Simulation summary

Task: estimate the HSE06 on r2SCAN geometries result for a Zn atom (bonded to 4 O; 3.58 Å from the defect) at an O vacancy (charge +2; the missing O was bonded to 1 Ga and 3 Zn; nearest metals Zn at 2.3 Å, Zn at 2.8 Å, Zn at 3.3 Å, Zn at 3.3 Å and Zn at 3.6 Å) in amorphous gallium zinc oxide with an atomic Ga:Zn ratio of 1:2 (remark: such values missed their lab check; a learned potential made the glass; includes a lasting rearrangement of the glass).
Answer: C_Q (e²qQ/h) of ⁶⁷Zn 37.4 MHz

Q: What does HSE06 on r2SCAN geometries give for a Zn atom (bonded to 5 O; 3.70 Å from the defect) at an O vacancy (charge +2; the missing O was bonded to 1 Ga and 2 Zn; nearest metals Zn at 2.3 Å, Zn at 2.4 Å, Ga at 2.5 Å, Zn at 2.9 Å and Ga at 3.0 Å) in amorphous phase of In-Ga-Zn-O with 1:3:6 cation stoichiometry (remark: such values missed their lab check; a learned potential made the glass)?
A: The C_Q (e²qQ/h) of ⁶⁷Zn is 14.2 MHz.

Q: What does LAK on r2SCAN geometries give for a Zn atom (bonded to 4 O; 2.35 Å from the defect) at an O vacancy (charge 0; the missing O was bonded to 1 In and 3 Zn; nearest metals Zn at 1.9 Å, In at 2.2 Å, Zn at 2.3 Å, Zn at 2.3 Å and In at 3.3 Å) in amorphous indium zinc oxide with an atomic In:Zn ratio of 2:1 (remark: such values missed their lab check; a learned potential made the glass; includes a lasting rearrangement of the glass)?
A: The C_Q (e²qQ/h) of ⁶⁷Zn is 23.9 MHz.

Q: What does LAK on r2SCAN geometries give for a Zn atom (bonded to 4 O at 1.88 to 2.03 Å) in amorphous In-Zn oxide (In:Zn = 1:5) (defect-free, quenched sample 4) (remark: such values missed their lab check; a learned potential made the glass)?
A: The C_Q (e²qQ/h) of ⁶⁷Zn is 17.1 MHz.

Task: estimate the LAK on r2SCAN geometries result for a Zn atom (bonded to 4 O; 3.46 Å from the defect) at interstitial H (charge -1; as H on metal; nearest metals Zn at 1.6 Å, Zn at 1.7 Å, Ga at 2.8 Å, Ga at 3.3 Å and Zn at 3.4 Å) in amorphous gallium zinc oxide with an atomic Ga:Zn ratio of 1:1 (remark: such values missed their lab check; a learned potential made the glass; usually not the lowest form at this charge; includes a lasting rearrangement of the glass).
Answer: C_Q (e²qQ/h) of ⁶⁷Zn 24.6 MHz

Task: estimate the LAK on r2SCAN geometries result for a Zn atom (bonded to 4 O at 1.90 to 2.05 Å) in amorphous phase of In-Ga-Zn-O with 2:1:3 cation stoichiometry (defect-free quenched configuration #7) (remark: such values missed their lab check; a learned potential made the glass).
Answer: C_Q (e²qQ/h) of ⁶⁷Zn -19.0 MHz

Task: estimate the LAK on r2SCAN geometries result for a Zn atom (bonded to 4 O at 1.91 to 2.14 Å) in amorphous phase of In-Ga-Zn-O with 1:1:4 cation stoichiometry (defect-free quenched configuration #6) (remark: such values missed their lab check; a learned potential made the glass).
Answer: C_Q (e²qQ/h) of ⁶⁷Zn -22.0 MHz

Task: estimate the HSE06 on r2SCAN geometries result for a Zn atom (bonded to 5 O; 3.89 Å from the defect) at interstitial H (charge -1; as H on metal; nearest metals In at 1.9 Å, In at 2.2 Å, In at 2.7 Å, In at 2.8 Å and Ga at 2.9 Å) in amorphous phase of In-Ga-Zn-O with 3:2:1 cation stoichiometry (remark: such values missed their lab check; a learned potential made the glass; usually not the lowest form at this charge).
Answer: C_Q (e²qQ/h) of ⁶⁷Zn -23.4 MHz

Q: What does LAK on r2SCAN geometries give for a Zn atom (bonded to 4 O at 1.96 to 2.07 Å) in amorphous phase of In-Ga-Zn-O with 1:1:2 cation stoichiometry (defect-free quenched configuration #8) (remark: such values missed their lab check; a learned potential made the glass)?
A: The C_Q (e²qQ/h) of ⁶⁷Zn is 11.5 MHz.

Task: estimate the HSE06 on r2SCAN geometries result for a Zn atom (bonded to 4 O; 3.26 Å from the defect) at interstitial H (charge +1; as a hydroxyl; nearest metals Zn at 2.5 Å, Zn at 2.5 Å, Ga at 2.7 Å, Zn at 2.9 Å and Zn at 3.3 Å) in amorphous Ga-Zn oxide (Ga:Zn = 1:5) (remark: such values missed their lab check; a learned potential made the glass).
Answer: C_Q (e²qQ/h) of ⁶⁷Zn 14.0 MHz

Task: estimate the HSE06 on r2SCAN geometries result for a Zn atom (bonded to 4 O; 2.80 Å from the defect) at an O vacancy (charge +2; the missing O was bonded to 1 In and 2 Ga; nearest metals In at 2.4 Å, Ga at 2.4 Å, Zn at 2.7 Å, Zn at 2.8 Å and Zn at 3.0 Å) in amorphous phase of In-Ga-Zn-O with 1:2:1 cation stoichiometry (remark: such values missed their lab check; a learned potential made the glass).
Answer: C_Q (e²qQ/h) of ⁶⁷Zn -15.8 MHz

Task: estimate the r²SCAN result for a Zn atom (bonded to 4 O; 3.29 Å from the defect) at interstitial H (charge +1; as a hydroxyl; nearest metals Zn at 2.3 Å, Zn at 2.5 Å, In at 2.7 Å, In at 2.7 Å and In at 2.7 Å) in amorphous indium zinc oxide with an atomic In:Zn ratio of 1:2 (remark: such values missed their lab check; a learned potential made the glass; the sign means little, as η is near 1).
Answer: C_Q (e²qQ/h) of ⁶⁷Zn -18.0 MHz and asymmetry ηQ of the quadrupole coupling tensor 0.92

Q: What does r²SCAN give for a Zn atom (neighbours O at 1.95, 1.99, 2.04 and 2.07 Å; nearest metal Zn at 2.81 Å; 2.44 Å from the defect) at interstitial H (charge +1; as a hydroxyl; nearest metals Zn at 2.4 Å, Zn at 2.4 Å, Zn at 2.5 Å, Zn at 2.5 Å and In at 3.0 Å) in amorphous indium zinc oxide with an atomic In:Zn ratio of 1:3 (remark: such values missed their lab check; a learned potential made the glass; includes a lasting rearrangement of the glass)?
A: The C_Q (e²qQ/h) of ⁶⁷Zn is -17.1 MHz and the asymmetry ηQ of the quadrupole coupling tensor is 0.86.

Task: estimate the r2SCAN with semicore states result for a Zn atom (bonded to 4 O at 1.95 to 2.07 Å) (the higher in coupling of 2 such) in amorphous indium zinc oxide with an atomic In:Zn ratio of 1:1 (defect-free quenched configuration #5) (remark: such values missed their lab check; a learned potential made the glass).
Answer: C_Q (e²qQ/h) of ⁶⁷Zn -17.7 MHz

Q: What does HSE06 on r2SCAN geometries give for a Zn atom (bonded to 4 O; 3.41 Å from the defect) at interstitial H (charge -1; as H on metal; nearest metals Ga at 1.6 Å, Ga at 1.7 Å, Ga at 2.8 Å, Ga at 3.0 Å and Ga at 3.1 Å) in amorphous gallium zinc oxide with an atomic Ga:Zn ratio of 5:1 (remark: such values missed their lab check; a learned potential made the glass; usually not the lowest form at this charge)?
A: The C_Q (e²qQ/h) of ⁶⁷Zn is 14.2 MHz.

Q: What does HSE06 on r2SCAN geometries give for a Zn atom (bonded to 4 O; 3.55 Å from the defect) at an O vacancy with one H 2.8 Å away (charge -1; as H on metal; the missing O was bonded to 2 Ga and 1 Zn; the metals nearest to the vacant site are Ga at 1.5 Å, Ga at 1.5 Å, Zn at 2.6 Å, Ga at 3.5 Å and Zn at 3.5 Å) in amorphous Ga-Zn oxide (Ga:Zn = 2:1) (remark: such values missed their lab check; a learned potential made the glass; metals trap two of the electrons)?
A: The C_Q (e²qQ/h) of ⁶⁷Zn is 7.9 MHz.

Q: What does LAK on r2SCAN geometries give for a Zn atom (bonded to 4 O; 3.45 Å from the defect) at an O vacancy with one H 2.7 Å away (charge -1; as H on metal; the missing O was bonded to 1 In and 3 Zn; the metals nearest to the vacant site are Zn at 1.6 Å, Zn at 1.8 Å, In at 2.0 Å, Zn at 2.2 Å and Zn at 3.1 Å) in amorphous phase of In-Ga-Zn-O with 5:1:6 cation stoichiometry (remark: such values missed their lab check; a learned potential made the glass; it may ionize in a larger cell; metals trap two of the electrons, and in HSE06 such forms are almost never as stable as charge +1; the sign means little, as η is near 1)?
A: The C_Q (e²qQ/h) of ⁶⁷Zn is -12.2 MHz.